{"compound": "anatase (titanium(IV) oxide)", "method": "DFT-LDA", "remark": "doubtful: it includes the strain energy of another functional's geometry", "formation energy [eV atom⁻¹]": -3.4, "experimental value": "formation enthalpy -939.7 kJ/mol (anatase, 298 K)"}
{"compound": "NbVN2", "space_group": "P-6m2, no. 187", "method": "MACE-MPA-0 (machine-learned potential)", "formation energy [eV atom⁻¹]": -0.9}
{"compound": "AgMo3", "space_group": "P4/mmm, no. 123", "method": "GGA-PBE", "formation energy [eV atom⁻¹]": 0.4}
{"compound": "ZrNbC2", "space_group": "P-3m1, no. 164", "method": "MACE-MPA-0 (machine-learned potential)", "formation energy [eV atom⁻¹]": -0.3}
{"compound": "CdCu2S2", "space_group": "I4/mmm, no. 139", "method": "GGA-PBEsol", "formation energy [eV atom⁻¹]": -0.1}
{"compound": "L21 YPd2In", "method": "GGA-PBEsol", "formation energy [eV atom⁻¹]": -0.8}
{"compound": "InB3N4", "space_group": "P-43m, no. 215", "method": "GGA-PBEsol", "formation energy [eV atom⁻¹]": -0.4}
{"compound": "MoGeSi", "space_group": "P4/nmm", "method": "GGA-PBEsol", "formation energy [eV atom⁻¹]": -0.4}
{"compound": "NaTlO2", "space_group": "R-3m", "method": "GGA-PBEsol", "formation energy [eV atom⁻¹]": -1.1}
{"compound": "Cu2InScO4", "space_group": "R-3m, no. 166", "method": "GGA-PBEsol", "formation energy [eV atom⁻¹]": -1.8}
{"compound": "ordered Mg0.5Zn0.5O", "space_group": "I4_1/amd, no. 141", "method": "GGA-PBEsol", "formation energy [eV atom⁻¹]": -2.1}
{"compound": "WAlN2", "space_group": "P3m1", "method": "GGA-PBE", "remark": "doubtful: it includes the strain energy of another functional's geometry", "formation energy [eV atom⁻¹]": -0.8}
{"compound": "LiMgRhSn", "space_group": "F-43m, no. 216", "method": "GGA-PBEsol", "formation energy [eV atom⁻¹]": -0.5}
{"compound": "ZrAgCuAl", "space_group": "P4mm, no. 99", "method": "r²SCAN", "formation energy [eV atom⁻¹]": -0.2}
{"compound": "W2AgPt", "space_group": "Pmm2, no. 25", "method": "r²SCAN", "formation energy [eV atom⁻¹]": 0.3}
{"compound": "Ti2NbRu3", "space_group": "P4/mmm, no. 123", "method": "vdW-DF-cx", "remark": "doubtful: it includes the strain energy of another functional's geometry", "formation energy [eV atom⁻¹]": -0.6}